With optB88-vdW, we obtain for the (110) surface of MgIn2Ga (I-4m2) (6.6 Å film) (remark: doubtful: it includes the strain energy of another functional's geometry) a surface energy σ of 0.56 J/m2.
With r²SCAN, we obtain for the orthorhombic WRh (100) surface (Pmma) (11.0 Å thick film) a surface energy σ of 2.64 J/m2.
Calculations on the tetragonal Hf2CrSi2 (100) surface (P4/mbm) (12.8 Å thick film) with r²SCAN (remark: doubtful: it includes the strain energy of another functional's geometry) yield a surface energy σ of 2.21 J/m2.
Calculations on the trigonal CaAg2S2 (11-20) surface (P-3m1) (6.2 Å thick film) with HSE06 yield a surface energy σ of 0.63 J/m2.
Calculations on the cubic IrRhZnAl (110) surface (F-43m) (6.3 Å thick film) with PBEsol yield a surface energy σ of 2.27 J/m2.
Calculations on the orthorhombic Si4C3Ge (010) surface (Pmc21) (11.3 Å thick film) with HSE06 yield a surface energy σ of 1.59 J/m2.
Calculations on the monoclinic SrAuBiSe3 (110) surface (P21/m) (10.8 Å thick film) with HSE06 (remark: doubtful: it includes the strain energy of another functional's geometry) yield a surface energy σ of 0.51 J/m2.
With MACE-MPA-0 (machine-learned potential), we obtain for the orthorhombic LuCoH3 (100) surface (Cmcm) (3.5 Å thick film) a surface energy σ of 1.14 J/m2.
With r2SCAN+rVV10, we obtain for the hexagonal Y2Ni3Cu (10-10) surface (P63/mmc) (13.2 Å thick film) a surface energy σ of 1.64 J/m2.
Calculations on the (100) surface of MgPt5Pd2 (I4/mmm) (7.8 Å film) with PBEsol yield a surface energy σ of 2.13 J/m2.
Calculations on the rhombohedral Mg4IrCu2 (0001) surface (R-3m) (21.1 Å thick film) with HSE06 (remark: doubtful: it includes the strain energy of another functional's geometry) yield a surface energy σ of 0.84 J/m2.
With HISS+SOC, we obtain for the orthorhombic SrPd2Sb (100) surface (Pnma) (11.6 Å thick film) (remark: doubtful: it includes the strain energy of another functional's geometry) a surface energy σ of 1.01 J/m2.
Calculations on the tetragonal CoCu8 (001) surface (I4/mmm) (5.3 Å thick film) with MACE-MPA-0 (machine-learned potential) yield a surface energy σ of 1.51 J/m2.
With r²SCAN, we obtain for the tetragonal Sc2As (001) surface (P4/nmm) (14.8 Å thick film) a surface energy σ of 1.13 J/m2.
Calculations on the tetragonal HfZrTi2N4 (110) surface (P4mm) (8.8 Å thick film) with r2SCAN+rVV10 yield a surface energy σ of 1.77 J/m2.
With HSE06, we obtain for the (11-20) surface of Ti3VC2P2 (P3m1) (7.8 Å film) (remark: doubtful: it includes the strain energy of another functional's geometry) a surface energy σ of 2.51 J/m2.